r²SCAN run on Sr2Au in Pnnm, (001) surface plane, 6.7 Å film finished: WF = 2.7 eV
HSE run on MgSc5Ir4 in P4/mmm, (110) surface plane, 6.6 Å film finished: WF = 4.0 eV
MGGAC run on BaNiSn in P213, (001) surface plane, 10.3 Å film finished: WF = 3.0 eV
LDA run on Mg3YSc3 in P63/m, (0001) surface, 7.8 Å film finished: WF = 3.8 eV
r²SCAN+SOC run on RuRh3 in P63/mmc, (0001) surface, 6.5 Å film finished: WF = 5.2 eV
r²SCAN run on TiRu2Ge, film with its surfaces parallel to the (110) planes, about 8 Å thick, with Sn for the outermost Ge finished: WF = 4.3 eV
HSE run on Ba2PdGa2, film with its surfaces parallel to the (001) planes, about 11 Å thick (on the ordered crystal's own axes) finished: WF = 2.4 eV
r²SCAN run on Ag3Cu in P-6m2, (11-20) surface plane, 5.6 Å film finished: WF = 4.2 eV
HSE run on Pt2PdGe4 in R-3m, (10-11) surface plane, 10.2 Å film finished: WF = 4.7 eV
HSE run on Pt5NiGeSi2 in Amm2, (010) surface, 5.8 Å film finished: WF = 5.2 eV
r²SCAN run on SrScHfPt2, film with its surfaces parallel to the (100) planes, about 9 Å thick, with Ni for the outermost Pt (remark: doubtful) finished: WF = 3.2 eV
r²SCAN run on HfPd3, film with its surfaces parallel to the (0001) planes, about 12 Å thick finished: WF = 4.9 eV